{"formula": "N + Hf system (two neutral atoms in free space)", "case": "lowest electronic state found, classical scattering, repulsive part of the potential, vs. center-of-mass energy", "xc": "scalar-relativistic ωB97M-V", "remark": "not checked against measurements", "momentum-transport cross section for collisions at 100 eV [Å²]": 2.62, "momentum-transport cross section for collisions at 300 eV [Å²]": 1.64, "momentum-transport cross section for collisions at 1000 eV [Å²]": 0.842, "momentum-transport cross section for collisions at 3000 eV [Å²]": 0.402}
{"formula": "surface reaction Al(CH3)3F_ads → Al(CH3)2F_ads + CH3_ads at the Al/Ir-terminated (110) surface of IrAl", "xc": "RPBE//rev-vdW-DF2", "remark": "this method puts whole depositions too far uphill", "reaction energy E_rxn, non-interacting separate adsorbates [eV]": -0.67}